{"formula": "Sc3SnZn2", "sg": "No. 65", "xc": "r²SCAN", "electrons per atom (filled shells, Sn 5p)": 3.4, "band centre from the Fermi level (filled shells, Sn 5p) [eV]": -2.98}
{"formula": "C15H14F2O3S", "sg": "No. 2", "xc": "r2SCAN+rVV10", "electrons per atom (filled shells, C 2p)": 2.8, "band centre from the valence band top (filled shells, C 2p) [eV]": -4.51, "electrons per atom (filled shells, H 1s)": 0.7, "band centre from the valence band top (filled shells, H 1s) [eV]": -5.19, "electrons per atom (filled shells, O 2p)": 4.7, "band centre from the valence band top (filled shells, O 2p) [eV]": -3.83}
{"formula": "BaRhZnGa", "sg": "R3m", "xc": "r²SCAN", "electrons per atom (filled shells, Ga 4s)": 1.4, "band centre from the Fermi level (filled shells, Ga 4s) [eV]": -6.81, "electrons per atom (filled shells, Ga 4p)": 2.8, "band centre from the Fermi level (filled shells, Ga 4p) [eV]": -2.77}
{"formula": "cubic CsK2Sb", "xc": "r2SCAN+rVV10", "electrons per atom (filled shells, Sb 5p)": 4.8, "band centre from the valence band top (filled shells, Sb 5p) [eV]": -0.41}
{"formula": "LaMnCrO6", "sg": "P-31c", "xc": "r2SCAN+U", "electrons per atom (filled shells, Cr 3d)": 3.8, "band centre from the valence band top (filled shells, Cr 3d) [eV]": -3.80, "electrons per atom (filled shells, O 2p)": 4.8, "band centre from the valence band top (filled shells, O 2p) [eV]": -2.92}
{"formula": "Fe4InY", "sg": "No. 216", "xc": "r²SCAN", "electrons per atom (filled shells, Y 4d)": 2.5, "band centre from the Fermi level (filled shells, Y 4d) [eV]": -2.33, "electrons per atom (filled shells, Fe 3d)": 6.7, "band centre from the Fermi level (filled shells, Fe 3d) [eV]": -2.48, "electrons per atom (filled shells, In 5s)": 1.2, "band centre from the Fermi level (filled shells, In 5s) [eV]": -6.31}
{"formula": "ordered In0.75Ga0.25P", "sg": "No. 215", "xc": "r²SCAN", "electrons per atom (filled shells, P 3p)": 3.8, "band centre from the valence band top (filled shells, P 3p) [eV]": -2.63}
{"formula": "GaMg3", "sg": "No. 221", "xc": "r²SCAN", "electrons per atom (filled shells, Ga 4s)": 1.7, "band centre from the Fermi level (filled shells, Ga 4s) [eV]": -6.10, "electrons per atom (filled shells, Ga 4p)": 3.5, "band centre from the Fermi level (filled shells, Ga 4p) [eV]": -2.44}
{"formula": "InLaPt2", "sg": "No. 38", "xc": "r²SCAN", "electrons per atom (filled shells, In 5s)": 1.2, "band centre from the Fermi level (filled shells, In 5s) [eV]": -6.03, "electrons per atom (filled shells, In 5p)": 2.0, "band centre from the Fermi level (filled shells, In 5p) [eV]": -3.17}
{"formula": "Ba4Zn3", "sg": "I4/mmm", "xc": "r2SCAN+rVV10", "electrons per atom (filled shells, Ba 5p)": 6.0, "band centre from the Fermi level (filled shells, Ba 5p) [eV]": -14.34, "electrons per atom (filled shells, Zn 3d)": 10, "band centre from the Fermi level (filled shells, Zn 3d) [eV]": -7.29}
{"formula": "NbRu6Ga5", "sg": "Cmmm", "xc": "r²SCAN", "electrons per atom (filled shells, Nb 4d)": 3.9, "band centre from the Fermi level (filled shells, Nb 4d) [eV]": -3.23, "electrons per atom (filled shells, Ru 4d)": 7.4, "band centre from the Fermi level (filled shells, Ru 4d) [eV]": -2.20, "electrons per atom (filled shells, Ga 4s)": 1.0, "band centre from the Fermi level (filled shells, Ga 4s) [eV]": -7.43}
{"formula": "cubic spinel Ge3N4", "xc": "r²SCAN", "electrons per atom (filled shells, Ge 4s)": 0.8, "band centre from the valence band top (filled shells, Ge 4s) [eV]": -8.83, "electrons per atom (filled shells, Ge 4p)": 1.2, "band centre from the valence band top (filled shells, Ge 4p) [eV]": -4.31, "electrons per atom (filled shells, N 2p)": 4.3, "band centre from the valence band top (filled shells, N 2p) [eV]": -3.24}
{"formula": "As7Cs2Na", "sg": "No. 14", "xc": "r2SCAN+rVV10", "electrons per atom (filled shells, Cs 5p)": 6.0, "band centre from the valence band top (filled shells, Cs 5p) [eV]": -8.90, "electrons per atom (filled shells, As 4s)": 1.7, "band centre from the valence band top (filled shells, As 4s) [eV]": -10.18, "electrons per atom (filled shells, As 4p)": 3.5, "band centre from the valence band top (filled shells, As 4p) [eV]": -2.53}
{"formula": "C3H9AlCl2OSi", "sg": "No. 14", "xc": "r2SCAN+rVV10", "electrons per atom (filled shells, C 2p)": 3.7, "band centre from the valence band top (filled shells, C 2p) [eV]": -2.37, "electrons per atom (filled shells, O 2p)": 5.2, "band centre from the valence band top (filled shells, O 2p) [eV]": -3.93, "electrons per atom (filled shells, Cl 3p)": 5.5, "band centre from the valence band top (filled shells, Cl 3p) [eV]": -1.29}
{"formula": "CuK2O12P4", "sg": "No. 9", "xc": "r2SCAN+U", "electrons per atom (filled shells, K 3p)": 6.0, "band centre from the valence band top (filled shells, K 3p) [eV]": -10.51, "electrons per atom (filled shells, Cu 3d)": 9.1, "band centre from the valence band top (filled shells, Cu 3d) [eV]": -2.75, "electrons per atom (filled shells, P 3p)": 1.2, "band centre from the valence band top (filled shells, P 3p) [eV]": -5.65}
{"formula": "Cu2SrZn", "sg": "No. 166", "xc": "r²SCAN", "electrons per atom (filled shells, Cu 3d)": 9.8, "band centre from the Fermi level (filled shells, Cu 3d) [eV]": -3.15, "electrons per atom (filled shells, Zn 3d)": 10, "band centre from the Fermi level (filled shells, Zn 3d) [eV]": -7.43}
{"formula": "Au7Ca2Zn2", "sg": "No. 12", "xc": "r²SCAN", "electrons per atom (filled shells, Au 5d)": 9.8, "band centre from the Fermi level (filled shells, Au 5d) [eV]": -4.64, "electrons per atom (filled shells, Zn 3d)": 10, "band centre from the Fermi level (filled shells, Zn 3d) [eV]": -7.58}
{"formula": "ClSc", "sg": "No. 166", "xc": "r2SCAN+rVV10", "electrons per atom (filled shells, Sc 3d)": 1.7, "band centre from the Fermi level (filled shells, Sc 3d) [eV]": -2.14, "electrons per atom (filled shells, Cl 3p)": 5.4, "band centre from the Fermi level (filled shells, Cl 3p) [eV]": -5.86}
{"formula": "delta-InNi", "xc": "r²SCAN", "electrons per atom (filled shells, Ni 3d)": 9.0, "band centre from the Fermi level (filled shells, Ni 3d) [eV]": -1.75, "electrons per atom (filled shells, In 5s)": 1.1, "band centre from the Fermi level (filled shells, In 5s) [eV]": -6.73, "electrons per atom (filled shells, In 5p)": 2.4, "band centre from the Fermi level (filled shells, In 5p) [eV]": -4.19}
{"formula": "AuRhTe4", "sg": "C2/m", "xc": "r2SCAN+rVV10", "electrons per atom (filled shells, Te 5p)": 4.1, "band centre from the Fermi level (filled shells, Te 5p) [eV]": -3.49}
{"formula": "GaRhRuY2", "sg": "No. 44", "xc": "r²SCAN", "electrons per atom (filled shells, Y 4d)": 1.9, "band centre from the Fermi level (filled shells, Y 4d) [eV]": -2.28, "electrons per atom (filled shells, Ru 4d)": 7.5, "band centre from the Fermi level (filled shells, Ru 4d) [eV]": -1.89, "electrons per atom (filled shells, Rh 4d)": 8.4, "band centre from the Fermi level (filled shells, Rh 4d) [eV]": -2.45}
{"formula": "AlCa3Zn3", "sg": "No. 12", "xc": "r²SCAN", "electrons per atom (filled shells, Zn 3d)": 10, "band centre from the Fermi level (filled shells, Zn 3d) [eV]": -7.36, "electrons per atom (filled shells, Al 3p)": 3.3, "band centre from the Fermi level (filled shells, Al 3p) [eV]": -2.19}
{"formula": "C2La5Sn2", "sg": "No. 55", "xc": "r²SCAN", "electrons per atom (filled shells, La 5d)": 2.0, "band centre from the Fermi level (filled shells, La 5d) [eV]": -1.85, "electrons per atom (filled shells, La 4f)": 0.1, "band centre from the Fermi level (filled shells, La 4f) [eV]": -1.46, "electrons per atom (filled shells, Sn 5s)": 1.4, "band centre from the Fermi level (filled shells, Sn 5s) [eV]": -6.89}
{"formula": "half-Heusler HoNiSb", "xc": "r²SCAN", "electrons per atom (filled shells, Sb 5p)": 3.7, "band centre from the valence band top (filled shells, Sb 5p) [eV]": -3.32}